First-principles data

Within DFT-HSE06, Ge2Pb7C (space group R3m) is found to have a theoretical band-gap energy of 0.00 eV.
ordered MnCdS0.5Se1.5 (space group R3m) was studied in SevenNet-l3i5 (machine-learned potential) (remark: not the ground state), where its elastic stiffness coefficient c44 equals 24.26 GPa, its Voigt-Reuss-Hill Poisson ratio ν_VRH equals 0.315, its longitudinal wave velocity of the polycrystalline aggregate equals 4.065 km s⁻¹, its transverse wave speed cT in a polycrystalline solid equals 2.112 km s⁻¹ and its Debye characteristic temperature from elastic data equals 253.8 K.
Ti3WC3N (space group R3m) was studied in GFN1-xTB (tight binding), where its V/N equals 9.4 Å³/atom.
Within PET-MAD-S 1.6 (machine-learned potential), Au2AgIn (space group P4/mmm) is found to have a V/N of 18.9 Å³/atom.
Within DFT-PBEsol, SrTiIrGa (space group F-43m) is found to have an elastic stiffness coefficient c44 of 7.14 GPa, a Voigt-Reuss-Hill Poisson ratio ν_VRH of 0.441, a longitudinal wave velocity of the polycrystalline aggregate of 3.819 km s⁻¹, a transverse wave speed cT in a polycrystalline solid of 1.238 km s⁻¹ and a Debye characteristic temperature from elastic data of 161.3 K.
Within OFR2, K2O (space group P42/mnm) is found to have a formation energy from the elements of -1.00 eV per atom. Experimentally, K2O (anti-fluorite, Fm-3m) has a formation enthalpy of -86.4 kcal/mol (298 K).
Within optPBE-vdW, Ba3CoO6 (space group C2/m) is found to have a formation energy from the elements of -2.10 eV per atom.
Within DFT-HSE06, La2SeO5 (space group Aem2) is found to have a theoretical band-gap energy of 4.93 eV.
LiLuSTe (space group P3m1) was studied in WC, where its formation energy from the elements equals -1.55 eV per atom.
Within vdW-DF-cx, Rh3NiGa2 (space group P-3m1) (strained +1.5% in shear between [0001] and [11-20]) is found to have a density of states within about 0.2 eV of the Fermi energy of 0.971 states/eV per atom, a DOS spin polarization near EF of -27.40 % and a max. atomic spin moment ms of 0.476 μB.
In5Ga2P5As2 (space group R3m) (at 2 gigapascals) was studied in PET-OMat-S (machine-learned potential), where its softest optical mode frequency at q = 0 (negative if unstable) equals 28.83 cm⁻¹.
Cu2CdSiSeTe3 (space group Cm) was studied in DFT-PBEsol, where its Debye characteristic temperature from elastic data equals 226.2 K.
Ba2ZrSnO6 (space group P4/mmm) was studied in rigid-ion Morse (force field), where its elastic stiffness coefficient c44 equals 89.48 GPa, its Voigt-Reuss-Hill Poisson ratio ν_VRH equals 0.252, its longitudinal wave velocity of the polycrystalline aggregate equals 6.692 km s⁻¹, its transverse wave speed cT in a polycrystalline solid equals 3.851 km s⁻¹ and its Debye characteristic temperature from elastic data equals 523.0 K.
Zr4Te3Se (space group C2) was studied in DFT-HSE06, where its polycrystalline shear modulus in the Voigt-Reuss-Hill approximation equals 63.69 GPa, its isotropic Young's modulus in the Voigt–Reuss–Hill (VRH) scheme equals 160.6 GPa, its Voigt-Reuss-Hill Poisson ratio ν_VRH equals 0.261, its longitudinal wave velocity of the polycrystalline aggregate equals 5.118 km s⁻¹, its transverse wave speed cT in a polycrystalline solid equals 2.912 km s⁻¹ and its Debye characteristic temperature from elastic data equals 339.6 K.
LaEuPo2 (space group P4/mmm) was studied in PBEsol+U, where its total magnetic moment per atom equals 1.76 μ_B/atom.
ordered Ga0.5Al1.5NSb (space group P-4m2) was studied in PET-MAD-S 1.6 (machine-learned potential), where its softest optical mode frequency at q = 0 (negative if unstable) equals -29.89 cm⁻¹.